At the r2SCAN+rVV10 level, the reaction C6H6O3P* + H* → PhPO3H2 at a full inhibitor layer of phenylphosphonic acid (bound by PhPO3H2 + OH* → PC6H6O3* + H2O; 3.4 per nm²) on amorphous SiO2 with 4.1 OH per nm² (1.45 nm² cell) (remark: this method missed its lab check on layers' densities and losses; one patch of a glass that a learned potential made; the saddle may be that of another motion; the slab has a lower form) shows an activation energy barrier of 2.52 eV.
According to r2SCAN+rVV10, the reaction C4H11O3Si* + H* → C4H10 + H2O3Si* at a full inhibitor layer of butyltrihydroxysilane (bound by Si(nBu)(OH)3 + OH* → SiC4H11O3* + H2O; 4.2 per nm²) on amorphous HfO₂ with 6.7 OH per 100 Å² of surface (A = 1.19 nm² per cell) (remark: this method missed its lab check on layers' densities and losses; a higher saddle may lie on the way; one patch of a glass that a learned potential made; other bonds change too) has an activation energy barrier of 3.02 eV.
At the transition-state theory on r2SCAN+rVV10 level, the reaction Co(CO)3(NO) → Co(CO)3* + NO* on clean Ru(0001) surface (1.01 nm² supercell, gas pressure 10 Pa) (remark: this method missed its lab check on sticking probabilities; the product can fall back, so it assumes a further step that takes 1 s; the saddle may be that of another motion) shows a log10 of the net turnover frequency in s⁻¹ at 150 °C, neglecting competing reactions of 1.6, a log10 of the net turnover frequency in s⁻¹ at 250 °C, neglecting competing reactions of 1.3, a log10 of the net turnover frequency in s⁻¹ at 350 °C, neglecting competing reactions of 1.1 and a log10 of the net turnover frequency in s⁻¹ at 450 °C, neglecting competing reactions of 0.9.
At the optB88-vdW//r2SCAN+rVV10 level, the reaction Ru(tmm)(CO)3 → Ru(tmm)(CO)2* + CO* (Ru(tmm)(CO)3 = tricarbonyl(trimethylenemethane)ruthenium) at a full inhibitor layer of phenylphosphonic acid (bound by PhPO3H2 → PC6H6O3* + ½ H2; 4.5 per nm²), less one molecule per cell, on bare TiN(100) (1.78 nm² cell) (remark: not checked against measurements; a higher saddle may lie on the way; from a constrained structure, not a true saddle) shows a saddle-point energy relative to the isolated reactants of 2.05 eV, a reaction barrier from the adsorbed state of 2.78 eV and a change in transition-state energy on inhibition, inhibited minus uninhibited, most favourable site on each surface of 2.62 eV.
At the transition-state theory on r2SCAN+rVV10 level, HfCl4 adsorbed on a full inhibitor layer of 1,2-ethanedithiol (bound by ethanedithiol → C2H5S2* + ½ H2; 3.4 per nm²), less one molecule per cell, on clean W(110) surface (A = 1.48 nm² per cell) (remark: not checked against measurements; with estimated vibrations) shows an activation energy of non-dissociative desorption at 250 °C (Arrhenius) of 2.58 eV, a log10(ν_des / s⁻¹) for desorption of the intact molecule at 250 °C of 18.3, a log10 of the first-order rate constant for molecular desorption in s⁻¹ at 150 °C of -12.4, a log10 of the first-order rate constant for molecular desorption in s⁻¹ at 250 °C of -6.5 and a log10 of the first-order rate constant for molecular desorption in s⁻¹ at 350 °C of -2.5.
At the r2SCAN+rVV10 level, the reaction 2 PC8H18O3* → PC8H18O2* + PC8H17O3* + HO* at a full inhibitor layer of octylphosphonic acid (bound by OctPO3H2 → PC8H18O3* + ½ H2; 5.4 per nm²) on clean Cu(111) surface (A = 1.48 nm² per cell) (remark: this method missed its lab check on layers' densities and losses; other bonds change too; the products may lie far above their lowest places) shows an energy change of reaction, with the products still adsorbed of 2.03 eV.